DFT results

- Ga2AlB2As5 (P1): r²SCAN density 4.956 g/cm³, mean distance to the nearest neighbour 2.215 Å, lattice constant a 6.478 Å, lattice constant b 6.478 Å, lattice constant c 10.06 Å
- K2CuAgHf2O6 (Amm2): r²SCAN density 6.043 g/cm³, mean distance to the nearest neighbour 2.094 Å, lattice constant a 8.265 Å, lattice constant b 3.275 Å, lattice constant c 14.27 Å, mean distance from the O site to its first shell of neighbours 2.176 Å
- W (Fd-3m), +2.25% (001) biaxial strain: r²SCAN density 18.22 g/cm³, mean distance to the nearest neighbour 2.717 Å, shortest distance from W to its first shell of neighbours 2.587 Å, longest distance from W to its first shell of neighbours 3.198 Å, strain normal to the (001) plane -3.507 %; vs experiment: unstrained W (Im-3m): density 19.3 g/cm³ (bulk)
- VMo2Se4Te2 (P3m1): r2SCAN+rVV10 density 6.540 g/cm³, mean distance to the nearest neighbour 2.588 Å, lattice constant a 3.396 Å, lattice constant c 20.69 Å, mean distance from the V site to its 6 nearest neighbours 2.511 Å
- Hg2Mg5S4Se3 (R3m): HSE06 density 4.194 g/cm³, mean distance to the nearest neighbour 2.513 Å, lattice constant a 4.147 Å, lattice constant c 70.82 Å, mean distance from the Mg site to its 4 nearest neighbours 2.520 Å
- VGaF3 (Pm-3m), -2% (001) biaxial strain: HSE06 density 4.270 g/cm³, mean distance to the nearest neighbour 2.212 Å, shortest distance from F to its first shell of neighbours 2.031 Å, longest distance from F to its first shell of neighbours 2.093 Å, strain normal to the (001) plane 0.975 %
- Fe7Pt3PdNi3 (P4mm): PBEsol density 12.10 g/cm³, mean distance to the nearest neighbour 2.543 Å, lattice constant a 2.621 Å, lattice constant c 25.14 Å, mean distance from the Pt site to its 12 nearest neighbours 2.644 Å
- BaIrBi2 (Cmcm): PBEsol density 10.59 g/cm³, mean distance to the nearest neighbour 2.912 Å, lattice constant a 4.892 Å, lattice constant b 19.21 Å, lattice constant c 4.987 Å, mean distance from the Ir site to its 5 nearest neighbours 2.736 Å
- Au2In2Bi (P3m1): r²SCAN density 10.89 g/cm³, mean distance to the nearest neighbour 2.844 Å, lattice constant a 4.491 Å, lattice constant c 7.268 Å, mean distance from the Bi site to its 6 nearest neighbours 3.061 Å
- LuF3 (Pm-3m), uniaxial strain ∥ [001]: +1.2%: PBEsol density 4.907 g/cm³, mean distance to the nearest neighbour 2.139 Å, shortest distance from F to its first shell of neighbours 2.132 Å, longest distance from F to its first shell of neighbours 2.159 Å, mean transverse strain -0.052 %; vs experiment: unstrained LuF3 (orthorhombic, Pnma): density 8.3 g/cm³ (298 K)
- YAlN2 (C2/m): r²SCAN density 5.073 g/cm³, mean distance to the nearest neighbour 2.155 Å, lattice constant a 10.58 Å, lattice constant b 3.184 Å, lattice constant c 5.674 Å, β of the conventional cell 99.57 °
- Ba2TiRuO6 (P4/mmm), P4/mmm order with 67% unlike pairs: r²SCAN density 6.786 g/cm³, mean distance to the nearest neighbour 2.145 Å
- NaLaSi2O6 (P4/mmm): r²SCAN density 5.468 g/cm³, mean distance to the nearest neighbour 1.934 Å, lattice constant a 3.572 Å, lattice constant c 7.473 Å, mean distance from the Si site to its 6 nearest neighbours 1.820 Å
- TlSnSbBr6 (P312): HSE06 density 4.334 g/cm³, mean distance to the nearest neighbour 2.897 Å, lattice constant a 7.489 Å, lattice constant c 7.290 Å, mean distance from the Sn site to its 6 nearest neighbours 2.996 Å
- Cr2TaNbC4 (R3m), R3m order with 30% unlike pairs: r²SCAN density 8.693 g/cm³, mean distance to the nearest neighbour 2.149 Å, lattice constant a 3.112 Å, lattice constant c 58.19 Å
- Cd5Hg2Se7 (R3m): r²SCAN density 6.173 g/cm³, mean distance to the nearest neighbour 2.662 Å, lattice constant a 4.354 Å, lattice constant c 74.52 Å, mean distance from the Se site to its 4 nearest neighbours 2.665 Å